{"compound": "Ti3SiN4", "space_group": "Pm-3m", "system": "(100) surface, ending in Ti2N2 over TiSiN2", "method": "r2SCAN meta-GGA", "work function [eV]": 2.5}
{"compound": "hafnon (hafnium silicate)", "system": "Si_{Hf} center", "method": "HSE06 hybrid DFT", "remark": "shallow levels aren't counted", "lowest stable charge [e]": -2}
{"compound": "ZB indium phosphide", "system": "O_{P} center", "method": "HSE06 hybrid DFT", "net spin moment (charge +1) [μB]": 0, "net spin moment (charge 0) [μB]": 1}
{"compound": "BaZnO2 (barium zincate)", "space_group": "Cmcm", "system": "(100)-oriented surface, top layer BaZnO2, then BaZnO2", "method": "r2SCAN meta-GGA", "calculated gap at face [eV]": 2.38}
{"compound": "intermetallic CaPdAl", "space_group": "Pbcm", "system": "(010)-oriented surface, top layer half a plane of Al, then Ca", "method": "r2SCAN meta-GGA", "surface energy [J/m²]": 1.2}
{"compound": "zincblende gallium arsenide", "system": "nearest-neighbor S_{As}–Si_{As} pair", "method": "HSE06 hybrid DFT", "remark": "shallow levels aren't counted", "only stable charge [e]": 0}
{"compound": "LiTaO3 (lithium tantalate)", "space_group": "Pnma", "system": "(011)-oriented surface, top layer half a plane of O, then half a plane of Li, half a plane of O and TaO, from the bulk band edges", "method": "r2SCAN meta-GGA", "electron affinity [eV]": 4.7}
{"compound": "C14H14MnN10", "space_group": "P2_1/c", "system": "(100)-oriented surface, top layer H (out of HN), then C, N, H, C, C, H, H, C, C, H, C, C, H, H, N, N, H, H, C, C, H, C, C, H, H, C, C, H, N, C, N, N, HN and Mn, from the bulk band edges", "method": "r2SCAN+rVV10", "electron affinity [eV]": 3.7}
{"compound": "HfFeGa5", "space_group": "P4/mmm", "system": "(112) surface, ending in 2 Ga over HfFeGa", "method": "r2SCAN meta-GGA", "surface energy [J/m²]": 1.0}
{"compound": "ZnSiO3 (zinc metasilicate)", "space_group": "Ibam", "system": "(100)-oriented surface, top layer half a plane of Zn, then 2 O, from the bulk band edges", "method": "HSE06 hybrid DFT", "electron affinity [eV]": 2.0}
{"compound": "CaCuSF", "space_group": "P4/nmm", "system": "Mn_{Cu} center", "method": "r2SCAN with HSE06 band edges", "unpaired electrons (charge +1)": 5, "unpaired electrons (charge 0)": 4, "unpaired electrons (charge -1)": 3}
{"compound": "rutile SnO2", "space_group": "P42/mnm", "system": "Zn on Sn's site next to interstitial H", "method": "PBE0", "transition level above valence band (0/-1) [eV]": 1.38}
{"compound": "argyrodite Ag8GeS6", "system": "Fe_{Ge} center", "method": "r2SCAN with HSE06 band edges", "remark": "further charges may be stable", "unpaired electrons (charge 0)": 4, "unpaired electrons (charge -1)": 5}
{"compound": "Sr3Sc2O6 (strontium scandium oxide)", "space_group": "I4/mmm", "system": "Zr_{Sc} center", "method": "r2SCAN with HSE06 band edges", "remark": "further charges may be stable", "unpaired electrons (charge +1)": 0.00, "unpaired electrons (charge 0)": 1}
{"compound": "orthorhombic yttrium fluoride", "system": "F vacancy (V_{F}) diffusion, +1 charge state", "method": "RPA+ on HSE06's orbitals", "remark": "not checked against measurements", "migration barrier (one hop, over the third shortest distance, 2.58 Å) [eV]": 0.31}
{"compound": "InGaZnO4 (IGZO)", "space_group": "P2/m", "system": "nearest-neighbor Hf_{In}–V_{In} pair, ordered arrangement of the alloy atoms", "method": "r2SCAN meta-GGA", "remark": "Hf_In–v_In can rearrange into a lower defect", "transition level above valence band (-1/-2) [eV]": 0.45}
{"compound": "Ac4PtSe3 (actinium platinum selenide)", "space_group": "Cmmm", "system": "V_{Pt}× center, Pt-rich conditions", "method": "r2SCAN+rVV10", "formation energy [eV]": 2.9}
{"compound": "fibrous red phosphorus (P)", "system": "Cu_{i} center, at the allowed chemical potentials that minimize its formation energy", "method": "r2SCAN+rVV10 with HSE06 band edges", "remark": "further charges may be stable", "formation energy with Fermi level in mid gap [eV]": 0.89}
{"compound": "BaCuSeF", "space_group": "P4/nmm", "system": "H_{i} center", "method": "r2SCAN with HSE06 band edges", "unpaired electrons (charge +1)": 0.00, "unpaired electrons (charge 0)": 1, "unpaired electrons (charge -1)": 0.00}
{"compound": "Mg2Ta2O7 (magnesium tantalum oxide)", "space_group": "P-1", "system": "(100)-oriented surface, top layer Mg, then O, from the bulk band edges", "method": "r2SCAN meta-GGA", "electron affinity [eV]": 2.6}
{"compound": "LiSrN (lithium strontium nitride)", "space_group": "P4_2/mmc", "system": "(001)-oriented surface, top layer half a plane of LiN, then Sr", "method": "r2SCAN meta-GGA", "tensile surface stress averaged over directions [N/m]": 1.0}
{"compound": "RbK2TbV2O8", "space_group": "P-3m1", "system": "(01-12)-oriented surface, top layer O, then KO, from the bulk band edges", "method": "r2SCAN meta-GGA", "remark": "4f levels left out", "electron affinity [eV]": 2.9}
{"compound": "alpha-quartz silica", "system": "nearest-neighbor Al_{Si}–F_{O} pair", "method": "HSE06 hybrid DFT", "remark": "the host may rearrange around F_O(0)", "binding energy (positive if they attract) (between neutral defects) [eV]": 6.31}
{"compound": "La4Co3MnO12", "space_group": "P-1", "system": "(001) surface, ending in 2 O over CoMn", "method": "r2SCAN meta-GGA", "work function [eV]": 5.5}
{"compound": "Li3AlF6", "space_group": "Pna21", "system": "interstitial Al", "method": "r2SCAN with HSE06 band edges", "remark": "further charges may be stable", "zero phonon line (hole capture at charge +1) [eV]": 7.10, "relaxation energy (hole capture at charge +1) [eV]": 2.64, "mean phonon energy (hole capture at charge +1) [meV]": 50, "lower bound on the Huang Rhys factor (hole capture at charge +1)": 52.6, "classical barrier to nonradiative capture (hole capture at charge +1) [eV]": 1.87, "emission peak if radiative (hole capture at charge +1) [eV]": 4.45}
{"compound": "ScInTe3 (scandium indium telluride)", "space_group": "Cmc2_1", "system": "V_{Te} center, crystallographic site 4a located at 0, 0.06, 0.75", "method": "r2SCAN+rVV10 with HSE06 band edges", "remark": "further charges may be stable", "transition level above valence band (+2/0) [eV]": 0.04, "transition level below conduction band (+2/0) [eV]": 1.12}
{"compound": "BiSb7Te12", "space_group": "C2/m", "system": "Sb_{Bi} center, at the allowed chemical potentials that minimize its formation energy", "method": "r2SCAN+rVV10 with HSE06 band edges", "remark": "Its formation energy is below zero at every Fermi level, so either the crystal takes up this defect in bulk, or a competing phase that would limit it isn't listed", "formation energy with Fermi level in mid gap [eV]": -0.13}
{"compound": "ordered AgGaTe0.5S1.5", "space_group": "C2", "system": "(20-1)-oriented surface, top layer S, then Ga, from the bulk band edges", "method": "r2SCAN meta-GGA", "electron affinity [eV]": 4.5}
{"compound": "intermetallic EuPt4In", "space_group": "F-43m", "system": "(110)-oriented surface, top layer half a plane of Pt, then EuPt2In", "method": "r2SCAN meta-GGA", "work function [eV]": 4.0}
{"compound": "Ni2ZrSb (nickel zirconium antimonide)", "space_group": "P6_3/mmc", "system": "(10-10)-oriented surface, top layer 2 Sb, then Ni2Zr and, on the other side, top layer Ni2Zr, then Ni2Zr", "method": "r2SCAN meta-GGA", "mean surface energy [J/m²]": 1.83, "mean tensile surface stress averaged over directions [N/m]": 2.6}
{"compound": "BaSn0.2Zr0.8(PO4)2", "space_group": "C2/m", "system": "random alloy", "method": "HSE06 hybrid DFT", "calculated band gap with spin-orbit coupling [eV]": 6.24, "calculated least direct gap [eV]": 6.28, "calculated gap bowing [eV]": -0.67}
{"compound": "BiSb3Te6", "space_group": "Cm", "system": "Pb_{Bi} center", "method": "HSE06 hybrid DFT", "transition level above valence band (0/-1) [eV]": 0.00, "transition level below conduction band (0/-1) [eV]": 0.52}